Simulation summary

## SnNbPb<sub>2</sub>O<sub>6</sub> in P4/mmm, No. 123
SevenNet-l3i5 (machine-learned potential) results
remark: without LO-TO splitting
highest Γ-point phonon frequency: 599 cm⁻¹

## WPtNi2Al4 in R3m
r2SCAN+rVV10 results
D(E) averaged from about 0.2 eV below to about 0.2 eV above E<sub>F</sub>: 0.515 states/eV per atom

## MoZr<sub>2</sub>Si<sub>2</sub> in P4/mbm, No. 127
GGA-PBEsol results
D(E) averaged from about 0.2 eV below to about 0.2 eV above E<sub>F</sub>: 0.360 states/eV per atom

## NbFe2Al in P4/mmm
TPSS results
remark: doubtful: it includes the strain energy of another functional's geometry
formation enthalpy: -0.27 eV per atom

## ordered KTa<sub>0.5</sub>Nb<sub>0.5</sub>O<sub>3</sub> in Cm, No. 8
GGA-PBEsol results
remark: without LO-TO splitting
highest Γ-point phonon frequency: 824 cm⁻¹

## Nb<sub>6</sub>Al<sub>2</sub>MgC<sub>3</sub> in Cm, No. 8, Cm-ordered, unlike-pair fraction 67%
GGA-PBEsol results
D(E) averaged from about 0.4 eV below to about 0.4 eV above E<sub>F</sub>: 0.388 states/eV per atom

## Sn<sub>2</sub>As<sub>2</sub>Se<sub>5</sub> in P-3m1, No. 164
r2SCAN+D3(BJ) results
remark: doubtful: the gap is so narrow that the bands may be inverted
orientationally averaged effective hole mass (harmonic average): 0.102 m0

## ordered MgGe<sub>0.5</sub>Si<sub>0.5</sub>O<sub>3</sub> in Cc, No. 9, +1.2% [001] uniaxial strain
r²SCAN results
a-axis lattice constant: 9.511 Å
cell length b: 8.860 Å
c-axis lattice parameter: 5.136 Å
density: 3.856 g/cm³
average nearest-neighbor distance ⟨d<sub>NN</sub>⟩: 1.748 Å
shortest Mg–X distance (X in the first shell): 2.001 Å

## CdPbSn<sub>2</sub>S<sub>4</sub> in Cmmm, No. 65
r²SCAN results
density: 5.951 g/cm³
average nearest-neighbor distance ⟨d<sub>NN</sub>⟩: 2.833 Å
a-axis lattice constant: 8.155 Å
cell length b: 11.53 Å
c-axis lattice parameter: 4.066 Å
average of the 6 shortest interatomic distances from the S site: 2.882 Å

## CoPd2 in Cmcm
HSE03 results
average volume per atom: 14.5 Å³ per atom

## H<sub>4</sub>Hg<sub>2</sub>N<sub>2</sub>BrCl in Pmm2, No. 25, +2.4% biaxial strain in (001), no Poisson relaxation
LAK results
average electron effective mass: 0.48 m0

## Sr3Zn2Sn2 in Immm, +1.5% biaxial strain in the (001) plane
BEEF-vdW results
average volume per atom: 32.9 Å³ per atom

## Pd<sub>2</sub>RhFe in P4/mmm, No. 123
r²SCAN results
v<sub>L</sub> (polycrystal): 5.388 km/s
aggregate shear-wave velocity V<sub>S</sub>: 2.811 km/s
elastic Debye temperature θ<sub>D</sub>: 387.1 K

## CuNbTe<sub>2</sub> in P2<sub>1</sub>/m, No. 11
vdW-DF results
D(E) averaged from about 0.2 eV below to about 0.2 eV above E<sub>F</sub>: 0.342 states/eV per atom

## SnIn<sub>2</sub>Cu<sub>3</sub> in Amm2, No. 38
GGA-PBEsol results
average volume per atom: 17.8 Å³ per atom

## C6H12AgN2O8 in No. 2, +2.4% biaxial strain in the (001) plane
r2SCAN+D3(BJ) results
D(E) averaged from about 0.4 eV below to about 0.4 eV above E<sub>F</sub>: 0.097 states/eV per atom
total energy per atom referenced to zero strain: 0.938 meV per atom
direction-averaged in-plane stress σ<sub>ip</sub> (positive for tension): 0.676 GPa

## HfAu<sub>2</sub>Rb<sub>2</sub>Te<sub>4</sub> in C2/m, No. 12
HSE results
remark: doubtful: it includes the strain energy of another functional's geometry
formation enthalpy: -0.77 eV per atom

## MgZnSSe in R3m
r2SCAN+SOC results
orientationally averaged effective hole mass (harmonic average): 0.446 m0

## ordered VPtS<sub>3</sub>Te<sub>0.5</sub>Se<sub>0.5</sub> in P1, No. 1, FM state
HSE06+D3(BJ) results
average volume per atom: 18.3 Å³ per atom

## Sn<sub>4</sub>Mn<sub>4</sub>YSm<sub>2</sub> in Immm, No. 71
PET-OMat-S (machine-learned potential) results
isotropic shear modulus μ (Hill approximation): 33.61 GPa
E<sub>Hill</sub>: 85.01 GPa
Poisson's ratio (Voigt–Reuss–Hill average): 0.265
v<sub>L</sub> (polycrystal): 3.801 km/s
aggregate shear-wave velocity V<sub>S</sub>: 2.151 km/s
elastic Debye temperature θ<sub>D</sub>: 252.2 K

## Ga<sub>2</sub>F<sub>3</sub> in C2/m, No. 12
r²SCAN results
formation enthalpy: -2.15 eV per atom

## GaZnTi<sub>2</sub> in P4/mmm, No. 123
GGA-PBEsol results
formation enthalpy: -0.39 eV per atom

## Ba2GaO3Br in P4/nmm, at 6 GPa
revPBE0 results
calculated band gap E<sub>g</sub>: 4.45 eV

## AgPt<sub>4</sub>Sr<sub>2</sub>Sb<sub>3</sub> in P-4m2, No. 115, uniaxial [001] strain of -4.5%, laterally clamped
SCAN results
calculated band gap E<sub>g</sub>: 0.00 eV